First-principles data

compound & space group & system & theory & remark & net spin magnetisation per cell [μB] & largest atomic spin magnetic moment [μB] \\
\hline
tetragonal Mg$_2$TiO$_4$ & - & antimony substitutional on magnesium (Sb$_{Mg}$) (4-fold site), substituted fraction x = 1/8 & mTASK & - & 1 & 0.451 \\
orthorhombic MgMoO$_4$ & Cmcm & neutral magnesium-site vacancy (V$_{Mg}$), cell size N$_{atoms}$ = 36 & r2SCAN+rVV10 & - & 2 & 0.522 \\
trigonal CsKCd$_2$P$_2$ & P$\bar{3}$m1 & neutral phosphorus-site vacancy (V$_{P}$), cell size N$_{atoms}$ = 24 & vdW-DF-cx & doubtful & 0.000 & 0.000 \\
cubic RbNiF$_3$ & Pm$\bar{3}$m & lithium substitutional on nickel (Li$_{Ni}$), substituted fraction x = 1/6 & r2SCAN-L & doubtful: the moment doesn't fit the electron count, so bands are partly filled on this k-mesh & 2.842 & 1.933 \\